Computed values

## the gas-phase oxidative addition RhCl(PF3) + HF → RhHClF(PF3)
transition-state theory with Eckart tunneling on CCSD(T)//ωB97X-D3(BJ) results
remark: the same calculation in ωB97M-V missed its lab check on rates; needs a change of spin, so may be far slower; another path, which needs no crossing of spins, may set the rate; may be far slower at low pressure; its basis overbinds saddles with such heavy atoms, so the barrier is probably too low
log10 k_HPL (singlet pathway, T = 100 °C, k in cm³/molecule/s): -15.1
log10 k_HPL (singlet pathway, T = 200 °C, k in cm³/molecule/s): -14.7
log10 k_HPL (singlet pathway, T = 300 °C, k in cm³/molecule/s): -14.4
log10 k_HPL (singlet pathway, T = 400 °C, k in cm³/molecule/s): -14.2

## the gas-phase protolysis SnClF3 + HF → SnF4 + HCl
transition-state theory with Eckart tunneling on CCSD(T)//ωB97X-D3(BJ) results
remark: the same calculation in ωB97M-V missed its lab check on rates; its basis overbinds saddles with such heavy atoms, so the barrier is probably too low
decadic logarithm of the reaction rate constant in cm³ per molecule per second at 100 °C in the high-pressure limit: -21.3
decadic logarithm of the reaction rate constant in cm³ per molecule per second at 200 °C in the high-pressure limit: -19.6
decadic logarithm of the reaction rate constant in cm³ per molecule per second at 300 °C in the high-pressure limit: -18.4
decadic logarithm of the reaction rate constant in cm³ per molecule per second at 400 °C in the high-pressure limit: -17.6

## gas-phase protolytic ligand exchange between PtCl₂(CO)₂ and CH₃C(O)OH forming Pt(CH₃C(O)O)Cl(CO)₂ and HCl
transition-state theory with Eckart tunneling on ωB97M-V//ωB97X-D3(BJ) results
remark: this method missed its lab check on rates
decadic logarithm of the reaction rate constant in cm³ per molecule per second at 100 °C in the high-pressure limit: -19.9
decadic logarithm of the reaction rate constant in cm³ per molecule per second at 200 °C in the high-pressure limit: -18.9
decadic logarithm of the reaction rate constant in cm³ per molecule per second at 300 °C in the high-pressure limit: -18.3
decadic logarithm of the reaction rate constant in cm³ per molecule per second at 400 °C in the high-pressure limit: -17.8

## gas-phase reaction WF6 + SiCl(OSiH3)3 → WClF5 + SiF(OSiH3)3, second reactant: a molecular model of a chloride; surface modeled: silica
transition-state theory with Eckart tunneling on ωB97M-V//ωB97X-D3(BJ) results
remark: not checked against measurements
decadic logarithm of the reaction rate constant in cm³ per molecule per second at 100 °C in the high-pressure limit: -33.2
decadic logarithm of the reaction rate constant in cm³ per molecule per second at 200 °C in the high-pressure limit: -29.5
decadic logarithm of the reaction rate constant in cm³ per molecule per second at 300 °C in the high-pressure limit: -27.1
decadic logarithm of the reaction rate constant in cm³ per molecule per second at 400 °C in the high-pressure limit: -25.4

## gas-phase ligand exchange between HfF₄ and SiH(CH₃)₃ to form HfHF₃ and SiF(CH₃)₃
transition-state theory with Eckart tunneling on PW6B95-D3(BJ)//ωB97X-D3(BJ) results
remark: not checked against measurements
decadic logarithm of the reaction rate constant in cm³ per molecule per second at 100 °C in the high-pressure limit: -24.6
decadic logarithm of the reaction rate constant in cm³ per molecule per second at 200 °C in the high-pressure limit: -22.5
decadic logarithm of the reaction rate constant in cm³ per molecule per second at 300 °C in the high-pressure limit: -21.0
decadic logarithm of the reaction rate constant in cm³ per molecule per second at 400 °C in the high-pressure limit: -20.0

## the gas-phase ligand exchange Co(Me-amd)2 + BH3 → CoH(Me-amd) + BH2N(C(CH3)(NCH3))(CH3), Me-amd: N,N'-dimethylacetamidinate
transition-state theory with Eckart tunneling on PBE0-D3(BJ)//ωB97X-D3(BJ) results
remark: not checked against measurements; in ωB97M-V at 300 °C it's limited by collisions, so only an upper bound; a far lower saddle may exist; overstated, as the saddle lies below the reactants; the pair may be trapped as a complex; a second search found a slower path, over a saddle
decadic logarithm of the reaction rate constant in cm³ per molecule per second at 100 °C in the high-pressure limit: -9.2
decadic logarithm of the reaction rate constant in cm³ per molecule per second at 200 °C in the high-pressure limit: -9.2
decadic logarithm of the reaction rate constant in cm³ per molecule per second at 300 °C in the high-pressure limit: -9.1
decadic logarithm of the reaction rate constant in cm³ per molecule per second at 400 °C in the high-pressure limit: -9.1

## gas-phase protolysis SiH(CH3)3 + CH3C(O)OH → SiH(CH3)2(OC(CH3)(O)) + CH4
transition-state theory with Eckart tunneling on PBE0-D3(BJ)//ωB97X-D3(BJ) results
remark: the same calculation in ωB97M-V missed its lab check on rates
decadic logarithm of the reaction rate constant in cm³ per molecule per second at 100 °C in the high-pressure limit: -35.3
decadic logarithm of the reaction rate constant in cm³ per molecule per second at 200 °C in the high-pressure limit: -31.2
decadic logarithm of the reaction rate constant in cm³ per molecule per second at 300 °C in the high-pressure limit: -28.4
decadic logarithm of the reaction rate constant in cm³ per molecule per second at 400 °C in the high-pressure limit: -26.4

## the gas-phase addition WOCl4 + H2S → W(OH)(SH)Cl4
transition-state theory with Eckart tunneling on PW6B95-D3(BJ)//ωB97X-D3(BJ) results
remark: not checked against measurements; may be far slower at low pressure
decadic logarithm of the reaction rate constant in cm³ per molecule per second at 100 °C in the high-pressure limit: -27.8
decadic logarithm of the reaction rate constant in cm³ per molecule per second at 200 °C in the high-pressure limit: -24.9
decadic logarithm of the reaction rate constant in cm³ per molecule per second at 300 °C in the high-pressure limit: -22.9
decadic logarithm of the reaction rate constant in cm³ per molecule per second at 400 °C in the high-pressure limit: -21.4

## gas-phase reaction Al(CH₃)(NH₂)₂ + NH₃ → Al(NH₂)₃ + CH₄
transition-state theory with Eckart tunneling on r2SCAN-D4//ωB97X-D3(BJ) results
remark: the same calculation in ωB97M-V missed its lab check on rates
decadic logarithm of the reaction rate constant in cm³ per molecule per second at 100 °C in the high-pressure limit: -17.5
decadic logarithm of the reaction rate constant in cm³ per molecule per second at 200 °C in the high-pressure limit: -16.7
decadic logarithm of the reaction rate constant in cm³ per molecule per second at 300 °C in the high-pressure limit: -16.0
decadic logarithm of the reaction rate constant in cm³ per molecule per second at 400 °C in the high-pressure limit: -15.5

## the gas-phase abstraction Al(N(CH3)2)3 + H → Al(CH3NCH2)(N(CH3)2)2 + H2
transition-state theory with Eckart tunneling on r2SCAN-D4//ωB97X-D3(BJ) results
decadic logarithm of the reaction rate constant in cm³ per molecule per second at 100 °C in the high-pressure limit: -8.7
decadic logarithm of the reaction rate constant in cm³ per molecule per second at 200 °C in the high-pressure limit: -8.8
decadic logarithm of the reaction rate constant in cm³ per molecule per second at 300 °C in the high-pressure limit: -8.9
decadic logarithm of the reaction rate constant in cm³ per molecule per second at 400 °C in the high-pressure limit: -8.9

## gas-phase ligand exchange between SiBr₄ and GeH₄ to form SiHBr₃ and GeH₃Br
transition-state theory with Eckart tunneling on ωB97M-V//ωB97X-D3(BJ) results
remark: not checked against measurements
decadic logarithm of the reaction rate constant in cm³ per molecule per second at 100 °C in the high-pressure limit: -40.4
decadic logarithm of the reaction rate constant in cm³ per molecule per second at 200 °C in the high-pressure limit: -34.6
decadic logarithm of the reaction rate constant in cm³ per molecule per second at 300 °C in the high-pressure limit: -30.8
decadic logarithm of the reaction rate constant in cm³ per molecule per second at 400 °C in the high-pressure limit: -28.1

## gas-phase ligand exchange MoO₂F₂ + (CH₃)₃CNH₂ → MoO₂((CH₃)₃CNH)F + HF
transition-state theory with Eckart tunneling on ωB97M-V//ωB97X-D3(BJ) results
remark: this method missed its lab check on rates
decadic logarithm of the reaction rate constant in cm³ per molecule per second at 100 °C in the high-pressure limit: -18.6
decadic logarithm of the reaction rate constant in cm³ per molecule per second at 200 °C in the high-pressure limit: -17.9
decadic logarithm of the reaction rate constant in cm³ per molecule per second at 300 °C in the high-pressure limit: -17.5
decadic logarithm of the reaction rate constant in cm³ per molecule per second at 400 °C in the high-pressure limit: -17.1